PBEsol gives MgLiRbS$_2$ [I-4m2] a hole effective mass m$_h$* harmonically averaged over directions of 1.268 m₀, a polycrystalline shear modulus in the Voigt-Reuss-Hill approximation of 15.57 GPa, a VRH Young's modulus of 39.26 GPa, an elastic constant C$_{11}$ of 68.06 GPa and an elastic constant C$_{12}$ of 9.38 GPa.

vdW-DF3-opt2 predicts that YSbV$_2$O$_8$ [I-4m2] has a hole effective mass m$_h$* harmonically averaged over directions of 1.456 m₀.

PBEsol gives ordered Ba$_{0.5}$Sr$_{0.5}$Ga$_2$O$_4$ [F-43m] a hole effective mass m$_h$* harmonically averaged over directions of 2.155 m₀, a polycrystalline shear modulus in the Voigt-Reuss-Hill approximation of 23.43 GPa, a VRH Young's modulus of 66.57 GPa, a highest Γ-point phonon frequency of the simulation cell of 703.3 cm^-1 and a Poisson's ratio from the Hill-averaged bulk and shear moduli of 0.421.

TASK gives CaSeO$_4$ (calcium selenate) [I-4] (remark: doubtful) a hole effective mass m$_h$* harmonically averaged over directions of 7.264 m₀.

r²SCAN+D3(BJ) predicts that Ga$_2$AlAg$_3$S$_6$ [P31m] has a hole effective mass m$_h$* harmonically averaged over directions of 0.616 m₀.

r²SCAN+rVV10 predicts that Bi$_4$Mg$_5$Sr [P-3m1] has a hole effective mass m$_h$* harmonically averaged over directions of 0.106 m₀.

r2SCAN predicts that ordered Sc$_{0.8}$In$_{0.2}$N [I4/m] has a hole effective mass m$_h$* harmonically averaged over directions of 0.457 m₀.

MS1 predicts that ordered TiPtS$_3$Te$_{0.5}$Se$_{0.5}$ [Cm] has a hole effective mass m$_h$* harmonically averaged over directions of 0.704 m₀.

HSE06 predicts that Zn$_2$Ba$_3$O$_5$ [Immm] (remark: doubtful) has a hole effective mass m$_h$* harmonically averaged over directions of 1.732 m₀.

r²SCAN+SOC predicts that ordered Ge$_{0.7}$Si$_{0.3}$ [R3m] has a hole effective mass m$_h$* harmonically averaged over directions of 0.116 m₀.

vdW-DF2 predicts that Zn$_2$SnMgO$_4$ [Pmm2] (remark: doubtful) has a hole effective mass m$_h$* harmonically averaged over directions of 0.843 m₀.

PBEsol predicts that LaBaF$_5$ [C2/c] (remark: doubtful) has a hole effective mass m$_h$* harmonically averaged over directions of 2.422 m₀.

r2SCAN gives KMgTlF4 [I4mm] a hole effective mass m$_h$* harmonically averaged over directions of 1.112 m₀.

PBEsol predicts that Zn$_2$CdS$_3$ [P3m1] has a hole effective mass m$_h$* harmonically averaged over directions of 0.384 m₀.

r²SCAN+D3(BJ)-ATM predicts that Rb6OTe2 [P-3m1] (remark: doubtful) has a hole effective mass m$_h$* harmonically averaged over directions of 5.152 m₀.

PBEsol gives Cs6Au4BrCl [I4/mmm] a hole effective mass m$_h$* harmonically averaged over directions of 0.334 m₀, a polycrystalline shear modulus in the Voigt-Reuss-Hill approximation of 8.85 GPa, a VRH Young's modulus of 22.30 GPa, a highest Γ-point phonon frequency of the simulation cell of 103.5 cm^-1, an E$_{mix}$ (ref. Cs$_3$Au$_2$Br and Cs$_3$Au$_2$Cl, both P4/mmm) of 1.967 meV per atom and a Poisson's ratio from the Hill-averaged bulk and shear moduli of 0.260.